Calculated properties

We ran r²SCAN on HfScMn₄Al₈ (P4/mmm) (remark: doubtful) and found that its K_0 is 99 GPa.
We ran PET-OMat-S (machine-learned potential) on BaMgPt₂In (I4̄m2) and found that its K_0 is 70 GPa.
We ran PET-MAD-S 1.6+D3(BJ) (machine-learned potential) on Ba₄Cd₄P₄Br₃Cl (R3m) and found that its K_0 is 29 GPa.
When SbAsTe3 (Pnma) is calculated with PET-OMAD-S+D3(BJ) (machine-learned potential), the K_0 is 35 GPa.
We ran MACE-MPA-0 (machine-learned potential) on La₃YSi₄ (Amm2) and found that its K_0 is 64 GPa.
We ran r²SCAN on Sr₂RuH₆ (Fm3̄m) and found that its K_0 is 53 GPa.
We ran GGA-PBEsol on Ga₂AlAs₃ (Cc) and found that its K_0 is 70 GPa.
When ZrMnPt₂ (I4/mmm) is calculated with GGA-PBEsol, the K_0 is 193 GPa.
When Cu₃Al₄ (R3m) is calculated with EAM (force field), the K_0 is 142 GPa.
When LuS₂ (C2/m) is calculated with r²SCAN, the K_0 is 81 GPa.
We ran PET-OMAD-S (machine-learned potential) on Nb₄GaGe (P4/mcc) and found that its K_0 is 162 GPa.
When In₂SnSiO₆ (P31m) is calculated with MACE-MPA-0 (machine-learned potential), the K_0 is 66 GPa.
When SrTaNO₂ (I4cm) is calculated with HSE, the K_0 is 142 GPa.
When La3ScCo4Ge2Si2 (I4mm) is calculated with r²SCAN, the K_0 is 57 GPa.
When NbRu₆Al₅ (Immm) is calculated with GGA-PBEsol, the K_0 is 229 GPa.
We ran MACE-MPA-0 (machine-learned potential) on ordered K₁.₇₅Na₀.₂₅O (Imm2) and found that its K_0 is 22 GPa.